Calculated properties

Bi2Sr2O5 (space group Pnma) by HSE06 => calculated band gap 3.20 eV
scandium thiophosphate (ScPS4) (space group P-1) by evGW0 => calculated band gap 3.61 eV
Al24Ga7BiN32 (space group Cm) by r²SCANh => calculated band gap 2.90 eV
MoZnN2 (space group P6_3mc) by HSE06 => calculated band gap 0.55 eV
SnGa2MgN4 (space group I-42m) by HSE06 => calculated band gap 2.44 eV
Hf4SrN6 (space group C2/m) by HSE06 => calculated band gap 1.01 eV
calcium metaniobate (CaNb2O6) (space group P2_1/c) by HSE06 => calculated band gap 4.74 eV
Al2CaAs2O7 (space group R-3c) by HSE06 => calculated band gap 5.57 eV
Y4AuO16P3 (space group P1) by HSE06 => calculated band gap 2.27 eV
Nb8TiY7O32 (space group C2) by r²SCANh => calculated band gap 2.20 eV
MgIn2S4 (space group Fd-3m) by DD-RSH-CAM with spin-orbit coupling => calculated band gap 3.30 eV
ScSbSe (space group P4/nmm) by HSE06 => calculated band gap 0.00 eV
Ba2Sc2O5 (space group Pbam), start: r²SCAN by GW (G0W0 from r²SCAN) => calculated band gap 4.59 eV
Lu3Hg5Tl (space group P63/mcm) by r2SCAN => calculated band gap 0.00 eV
Rh3Ni3Ta2 (space group Amm2) by r2SCAN => calculated band gap 0.00 eV
Zn2SiSe4 (space group I-42m) by HSE06 => calculated band gap 3.23 eV